First-principles data

formula & symmetry & method & remark & formation energy referenced to the R3m phases of ScInSe2 and AlInSe2 [meV atom⁻¹] \\
\hline
monoclinic Sc2AlIn3Se6 & Cm & LDA & doubtful: it includes the strain energy of another functional's geometry & 22.32 \\